Calculations on cubic Sn2Co6B (Fm-3m) with the filling of voids (a learned potential's choice of filling) yield a moles of H atoms taken up per mole of host formula units of 1.